Sr2PtGe2 [C2/m] was studied in r²SCAN, where its stiffness matrix element C44 equals 39.5 GPa, its stiffness matrix element C55 equals 34.3 GPa, its stiffness matrix element C66 equals 25.8 GPa, its stiffness matrix element C15 equals -7.2 GPa, its stiffness matrix element C25 equals -6.2 GPa and its stiffness matrix element C35 equals -17.6 GPa.
Rb4CaPu3O12 [Im-3m] was studied in r2SCAN+U, where its O 2p orbital occupancy per atom equals 4.7 and its centroid of the occupied O 2p PDOS (E_VBM = 0) equals -2.60 eV.
Within r²SCAN, KAgF₅ [C2/m, no. 12] is found to have an intensity reflection coefficient at 450 nm of 33 %, an intensity reflection coefficient at 550 nm of 39 %, an intensity reflection coefficient at 633 nm of 40 % and an intensity reflection coefficient at 650 nm of 40 %.
Within r²SCAN, La₂TiPdAs₂O₂ [P-4m2, no. 115] is found to have an average net Bader charge per La atom of 2.02 e, an average net Bader charge per Ti atom of 1.48 e, an average net Bader charge per Pd atom of -0.55 e, an average net Bader charge per As atom of -1.13 e and an average net Bader charge per O atom of -1.35 e.
Within r2SCAN+rVV10, AgGaCl₄ [I-4, no. 82] is found to have a centroid of the occupied Cl 3p PDOS (E_VBM = 0) of -2.26 eV.
Within r²SCAN, Mg4Rh2GeSi [P-6m2] is found to have a Fermi-level DOS projected onto Rh 4d orbitals (per eV per Rh atom) of 0.27, a Fermi-level DOS projected onto Ge 4s orbitals (per eV per Ge atom) of 0.036, a Fermi-level DOS projected onto Ge 4p orbitals (per eV per Ge atom) of 0.35 and a Fermi-level DOS projected onto Si 3p orbitals (per eV per Si atom) of 0.34.
Within r²SCAN, Au₃Al [C2/m, no. 12] is found to have a shortest Au–Al bond length of 2.61 Å.
Within r2SCAN+rVV10, RbLaCdTe₃ [Cmcm, no. 63] is found to have a mean atoms-in-molecules (AIM) basin volume for Rb of 29.8 Å^3, a mean atoms-in-molecules (AIM) basin volume for La of 23.4 Å^3, a mean atoms-in-molecules (AIM) basin volume for Cd of 23.0 Å^3 and a mean atoms-in-molecules (AIM) basin volume for Te of 49.4 Å^3.
Within HSE06, NdNiB₅O₁₀ [P2₁/c, no. 14] (remark: 4f levels left out) is found to have a calculated direct gap Eg^dir of 5.33 eV.
Au₄SiP₈ [I4₁/a, no. 88] was studied in r²SCAN, where its n-type DOS effective mass equals 0.52 m₀, its effective density of states in the conduction band at 300 K equals 9.5e+18 per cm³, its splitting between the lowest and second-lowest conduction bands equals 0.33 eV, its hole effective mass mp* equals 0.81 m₀, its DOS effective mass m*_DOS (holes) equals 3.3 m₀ and its Nv at 300 K equals 1.5e+20 per cm³.
Within r²SCAN, Ti₂Pt₃Cu₃ [R32, no. 155] is found to have a mean imaginary part of the interband dielectric function from 800 to 2500 nm of 25.
ScMgZr [P4/nmm] was studied in r²SCAN, where its volume-normalized absorption cross section of a small nanosphere in water (400–700 nm) equals 17 μm²/μm³ and its volume-normalized absorption cross section of a small nanosphere in water (700–1350 nm) equals 4.3 μm²/μm³.
Within r²SCAN, Ag2ZnSiO4 [I-4] is found to have a slope of Eg versus pressure of 5.5 meV/GPa, a calculated volume deformation potential of the band gap aV of -0.64 eV, a calculated direct-gap volume deformation potential aV of -0.31 eV and a bulk modulus of 117 GPa.
Ni₅In₃Ge₂ [Cmcm, no. 63] was studied in r²SCAN, where its worst-axis resistivity scaling figure of merit ρ0 × λ equals 24.9 ×10⁻¹⁶ Ω m².
Sr₄SbAsBr₂ [P2/m, no. 10] was studied in r2SCAN+rVV10, where its As 4p orbital occupancy per atom equals 5.0, its centroid of the occupied As 4p PDOS (E_VBM = 0) equals -0.98 eV, its Br 4p orbital occupancy per atom equals 5.7 and its centroid of the occupied Br 4p PDOS (E_VBM = 0) equals -4.78 eV.
Within r2SCAN+rVV10, C₁₆H₁₈BrNO₂ [P2₁, no. 4] is found to have an energy separation between the two highest valence bands of 0.00 eV.
LaTa2Ni9 [R-3m] was studied in r²SCAN, where its bare conduction-electron plasma energy Ep equals 2.56 eV, its minimum Drude plasma frequency over polarization directions equals 2.41 eV, its lowest bulk plasmon energy equals 14.03 eV, its −ε1/ε2 at 633 nm equals 0.39, its solar absorptance at zero transmittance equals 32 % and its VLT (10 nm film) equals 16 %.
In₂Sn₂Se₅ [C2/m, no. 12] was studied in r2SCAN+SOC, where its SOC-induced valence-band spin splitting equals 0.00 meV, its valence-band spin-splitting strength αv equals 0.00 eV Å, its conduction-band spin splitting Δc equals 0.00 meV and its coefficient α of the linear-in-k spin splitting in the conduction band equals 0.00 eV Å.
Within r²SCAN, Nb₂VCo₃ [P6₃/mmc, no. 194] is found to have a calculated bandgap of 0.00 eV.
La₂MgRh₃As₄ [P-4m2, no. 115] was studied in r²SCAN, where its DOS at EF equals 0.37 per eV per atom.
Within r2SCAN+SOC, Sr₂CrN₃ [P-1, no. 2] is found to have a SOC-induced valence-band spin splitting of 0.00 meV, a valence-band spin-splitting strength αv of 0.00 eV Å, a conduction-band spin splitting Δc of 0.00 meV and a coefficient α of the linear-in-k spin splitting in the conduction band of 0.00 eV Å.
Within r²SCAN, La₂SiO₄Te [Pbcm, no. 57] is found to have an n-type DOS effective mass of 5.1 m₀, an effective density of states in the conduction band at 300 K of 2.9e+20 per cm³, a splitting between the lowest and second-lowest conduction bands of 0.00 eV, a hole effective mass mp* of 0.98 m₀, a DOS effective mass m*_DOS (holes) of 1.9 m₀ and a Nv at 300 K of 6.6e+19 per cm³.
C₁₆H₁₄N₂OS [P2₁, no. 4] was studied in r2SCAN+rVV10, where its n-type DOS effective mass equals 13 m₀, its effective density of states in the conduction band at 300 K equals 1.1e+21 per cm³, its splitting between the lowest and second-lowest conduction bands equals 0.00 eV, its hole effective mass mp* equals 3.4 m₀, its DOS effective mass m*_DOS (holes) equals 4.0 m₀ and its Nv at 300 K equals 2e+20 per cm³.
Within HSE06, Na₂CuMnS₄ [C2, no. 5] is found to have a calculated direct gap Eg^dir of 0.19 eV.
HgPu(PO₄)₂ [C2/m, no. 12] was studied in r2SCAN+U, where its absolute local spin moment on Pu including SOC equals 3.40 Bohr magnetons and its net spin magnetisation including spin-orbit coupling equals 3.86 μB per formula unit.
Within r²SCAN, Y2Zn12Ga5 [R-3m] is found to have an ε″ (interband, 0.5 eV) of 139, an ε″ (interband, 0.75 eV) of 88, an ε″ (interband, 1 eV) of 62, an ε″ (interband, 1.25 eV) of 50, an ε″ (interband, 1.5 eV) of 44 and an ε″ (interband, 2 eV) of 34.
LaCu₃Se₃ [P-31m, no. 162] was studied in r²SCAN, where its electric field gradient (EFG) Vzz at lanthanum nuclei equals -1.59 ×10²¹ V/m², its electric field gradient asymmetry η at the lanthanum nucleus equals 0.00, its magnitude of the La quadrupole coupling constant equals 7.94 MHz, its position of the highest-frequency peak in the lanthanum NQR spectrum equals 1.70 MHz, its electric field gradient (EFG) Vzz at copper nuclei equals -1.06 ×10²¹ V/m² and its electric field gradient asymmetry η at the copper nucleus equals 0.88.
CaMnSn₂Br₈ [P2/m, no. 10] was studied in r2SCAN+U+rVV10 shifted to the HSE06 gap, where its threshold energy for direct absorption of 1 per micrometer equals 3.42 eV, its calculated energy difference ΔE (absorption onset minus band gap) equals 0.16 eV, its threshold energy for direct absorption of 10 per micrometer equals 3.78 eV, its linear absorption coefficient (direct transitions, 589 nm) equals 0.00 per μm and its theoretical maximum power conversion efficiency of a 0.5 μm thick solar cell from direct absorption equals 1.6 %.
Within r²SCAN, SrNi4Cu8 [I4/mmm] is found to have a bulk modulus of 129 GPa.
Ga(NH₃)₂Cl₃ [C2/m, no. 12] was studied in r2SCAN+rVV10, where its electric field gradient (EFG) Vzz at gallium nuclei equals 12.1 ×10²¹ V/m², its electric field gradient asymmetry η at the gallium nucleus equals 1, its magnitude of the Ga quadrupole coupling constant equals 50.1 MHz, its position of the highest-frequency peak in the gallium NQR spectrum equals 28.9 MHz, its electric field gradient (EFG) Vzz at nitrogen nuclei equals -3.22 ×10²¹ V/m² and its electric field gradient asymmetry η at the nitrogen nucleus equals 0.13.
ZrVCo [Imma, no. 74] was studied in r²SCAN, where its ε″ (interband, 3 eV) equals 20 and its ε″ (interband, 5 eV) equals 9.7.
Within HSE06, CsSrVS₄ [P2₁/m, no. 11] is found to have a calculated direct gap Eg^dir of 2.55 eV and a calculated band gap including spin-orbit coupling of 2.43 eV.